With r2SCAN, we obtain for NdGdOs2P2O2 (#99) a magnitude of the Gd spin magnetic moment with spin-orbit coupling, excluding Nd 4f moments of 6.83 μB.